DFT results

1. Σ13 (320)[001] symmetric tilt grain boundary in diamond-cubic Si: r²SCAN (remark: from thin grains and few k-points, so it can be tenths of an eV off) E_HO − E_VBM(bulk) 0.04 eV, lowest unoccupied state relative to the bulk CB minimum 0.03 eV